Simulation summary

formula	symmetry	case	method	remark	result
LiBiOS	Pca21	-	r2SCAN shifted to the HSE06 gap + spin-orbit coupling	-	α at 589 nm (direct transitions only) 26 per μm
VMn2CoIr2Ga2	P-4m2	-	r2SCAN + spin-orbit coupling	-	orbital contribution to the V magnetic moment with spins oriented along the c axis 0.009 μB; orbital contribution to the Mn magnetic moment with spins oriented along the c axis 0.052 μB; orbital contribution to the Co magnetic moment with spins oriented along the c axis 0.015 μB; orbital moment μL of Mn with magnetisation parallel to [110] 0.053 μB
Ti3Fe2Rh	P4/mmm	-	r2SCAN + spin-orbit coupling	-	anisotropy constant K -0.0052 MJ/m³; magnetocrystalline anisotropy energy -0.0013 meV per magnetic atom
SrIr6SiAs3	P-6m2	-	r²SCAN	-	Vzz(Si) 0.21 ×10²¹ V/m²
HfW2(111) [Fd-3m]/Sb2TeSe2(0001) [R3m]	-	-	r2SCAN+rVV10 with HSE06 band edges	this method failed a lab check: a barrier's change between two metals on one substrate	electron barrier height 0.03 eV; hole barrier height 0.30 eV
FeNi4Ga	C2/m	-	r2SCAN + spin-orbit coupling	-	Fe orbital moment for magnetization along the b axis 0.043 μB; orbital moment of Fe with magnetisation in the [1 0 0.04] direction 0.056 μB
celsian-type BaAl2Ge2O8	-	aluminum antisite on the germanium site (Al(Ge)), 8f site at (0.14, 0.07, 0.89), most favorable growth conditions for the defect	r2SCAN with HSE06 band edges	further charges may be stable	E_f(q = 0, EF = E_VBM) 2.26 eV; E_f(q = -1, EF = E_VBM) 3.92 eV
C2H8Cl2MnN4O2	Iba2	-	r2SCAN+rVV10	-	rms atomic displacement of manganese per Cartesian direction at 0 K 0.052 Å; rms atomic displacement of carbon per Cartesian direction at 0 K 0.062 Å; rms atomic displacement of oxygen per Cartesian direction at 0 K 0.070 Å; rms atomic displacement of nitrogen per Cartesian direction at 0 K 0.081 Å; rms atomic displacement of hydrogen per Cartesian direction at 0 K 0.150 Å; rms atomic displacement of chlorine per Cartesian direction at 0 K 0.062 Å
Nb2FeCo3	P63/mmc	-	r2SCAN + spin-orbit coupling	-	anisotropy constant K 0.96 MJ/m³; magnetocrystalline anisotropy energy 0.12 meV per magnetic atom
ScCoCuIn	F-43m	-	r2SCAN + spin-orbit coupling	-	anisotropy constant K -0.060 MJ/m³; magnetocrystalline anisotropy energy -0.024 meV per magnetic atom
Mg0.75V0.25S	Fm-3m	random alloy	r²SCAN	-	enthalpy of mixing 5.5 meV per atom; symmetric Margules parameter W 0.059 eV per shared site; spin magnetisation per atom 0.00 μ_B/atom
Mg2HfO4	C2/m	Hf on Mg's site	r2SCAN with HSE06 band edges	further charges may be stable	zero-phonon transition energy for hole capture by the q = +1 defect 4.30 eV; lattice relaxation energy for hole capture by the +1 charge state 1.60 eV; mean phonon energy Eph for capture of a hole by the +1 charge state 54 meV; lower limit of the Huang-Rhys parameter for hole capture at q = +1 29.7; classical activation energy for non-radiative capture of a hole by the defect with charge +1 1.14 eV; luminescence band maximum for radiative capture of a hole by the defect with charge +1 2.70 eV
InGa2N3	Cmc21	O on N's site, site 4a at 0 0.19 0.59, in equilibrium with the phases into which the crystal would decompose	r2SCAN with HSE06 band edges	-	midgap formation energy -0.26 eV
Ir2ZrSn	P63/mmc	-	r²SCAN	-	Vzz(Ir) -22.6 ×10²¹ V/m²; EFG asymmetry parameter η at the Ir site 0.00
Cr5B2P	I4/mcm	-	r²SCAN	-	real part of the dielectric constant at a wavelength of 633 nm 1.6
SiC2N4(110) [Pn-3m]/IrSb3(110) [Im-3] interface	-	-	r2SCAN+rVV10	-	d_min (film–substrate) 3.24 Å
Ba2Ca2P2O	I4/mmm	holes	HSE06 + spin-orbit coupling	-	Seebeck coefficient at 300 K and a carrier concentration of 1e+21 cm⁻³ 25 μV K⁻¹
Ca2MoO5	C2	-	r²SCAN	-	rms atomic displacement of calcium per Cartesian direction at 0 K 0.048 Å; rms atomic displacement of molybdenum per Cartesian direction at 0 K 0.035 Å; rms atomic displacement of oxygen per Cartesian direction at 0 K 0.061 Å
V2RuIr	P21/m	-	r²SCAN	-	stiffness coefficient c46 -18.5 GPa
Ba2Pd4AuBi3	P-4m2	197Au Mössbauer spectrum	r2SCAN+rVV10	-	Au quadrupole splitting 1.54 mm/s; Vzz(Au) 14.6 ×10²¹ V/m²; EFG asymmetry parameter η at the Au site 0.00
NbRuIrPt	Pmmm	-	r²SCAN	-	Vzz(Pt) 1.80 ×10²¹ V/m²; EFG asymmetry parameter η at the Pt site 0.15
CsSeO2Cl	P21/m	-	r2SCAN shifted to the HSE06 gap	-	constringence 9.5
Co5Ga4Ge	P4/mmm	-	r²SCAN	-	yellowness (b*) 3
NiRuIr2	Pmmm	193Ir Mössbauer spectrum	r²SCAN	-	Ir quadrupole splitting 0.70 mm/s; Vzz(Ir) 4.32 ×10²¹ V/m²; EFG asymmetry parameter η at the Ir site 0.56
Cu2ZnSiTe2Se2	Fmm2	-	r²SCAN	-	hole polaron effective mass 0.36 m0
P63/mmc Tb(0001) on Fm-3m PbSe(100)	-	-	r2SCAN+rVV10 with HSE06 band edges	this method failed a lab check: a barrier's change between two metals on one substrate; 4f levels left out	electron barrier height 0.02 eV; hole barrier height 0.14 eV
ZrNi2Au	I-4m2	-	r²SCAN	-	Vzz(Au) -0.46 ×10²¹ V/m²; EFG asymmetry parameter η at the Au site 0.00
melt-quenched amorphous Se-Te-Sb-As (18.2 at.% Te, 13 at.% Sb and 11 at.% As, balance Se)	-	-	a learned potential	the network and its density may be an artifact of the potential	average CN 2.323
NbNiTe5	Cmcm	holes	r2SCAN + spin-orbit coupling	The undoped crystal's own electrons and holes change the coefficient by 10 μV/K or more up to 10²¹ per cm³ at 300 K, up to 10²¹ at 600 K and up to 10²¹ at 900 K, and the second set's often at heavier doping and lower temperature too. Those values, of which some even have their sign reversed, hang on the overlap, and on giving electrons and holes the same relaxation time. r2SCAN can close a real gap. HSE06 gives these bands no gap	Seebeck coefficient at 300 K and a carrier concentration of 1e+18 cm⁻³ -1 μV K⁻¹; Seebeck coefficient at 300 K and a carrier concentration of 1e+19 cm⁻³ -1 μV K⁻¹; Seebeck coefficient at 300 K and a carrier concentration of 1e+21 cm⁻³ -2 μV K⁻¹
MnAu6Al	I4/mmm	-	r2SCAN + spin-orbit coupling	-	orbital contribution to the Mn magnetic moment with spins oriented along the c axis 0.016 μB; orbital contribution to the Al magnetic moment with spins oriented along the c axis -0.005 μB; Mn orbital moment for magnetization along the a axis -0.010 μB
Y5Fe2Te2	Cmcm	-	r²SCAN	-	antiferromagnetic ordering temperature 321 K; TMF 767 K; θCW 617 K; magnon energy bandwidth 469 meV; spin-wave velocity vsw (maximum) 21 km/s; lowest magnon velocity 16 km/s
manganese(IV) sulfate (Mn(SO4)2)	P-1	-	r2SCAN+U+rVV10	-	size of the S NMR quadrupolar coupling CQ 8.72 MHz; highest-frequency S NQR line 4.43 MHz